We ran r2SCAN meta-GGA on TmAgTe2 [P-421m] and found that its shear modulus G is 24 GPa and its Young's modulus E is 61 GPa.
We ran r2SCAN meta-GGA on Te7Se2 [P2/c] and found that its shear modulus G is 7 GPa and its Young's modulus E is 16 GPa.
We ran r2SCAN+rVV10 on Na9CoGe6O18 [R3c] and found that its shear modulus G is 51 GPa and its Young's modulus E is 128 GPa.
We ran r2SCAN meta-GGA on ReNiB [Pnma] and found that its shear modulus G is 136 GPa and its Young's modulus E is 360 GPa.